{"compound": "interstitial H in amorphous InGaZnO4 of low density (5.24 g/cm³)", "system": "168-atom sample no. 5", "method": "DFT-r2SCAN", "remark": "a learned potential made the glass; not checked against measurements; the RPA puts such levels lower in energy", "position of the (+1/-1) defect level below the bottom of the conduction band (energetically most favourable site for each charge, hydride centres only at -1) [eV]": -0.87, "Ec − E(+1/-1), lowest-energy site for each charge state [eV]": -0.63}